Crystal; Symmetry; Theory; Remark; Mixing energy relative to La and Y in the Fm-3m structure [meV atom⁻¹]
LaY; P4/mmm, No. 123; DFT (LDA); doubtful: the cell and its end members may not have kept one structure; 14.10